Computed values

Co6PtNi [#12], ε_[100] = -2.4%, uniaxial
functional: PBEsol
d_max from Ni to its first coordination shell: 2.482 Å
avg. transverse strain εT: 0.808 %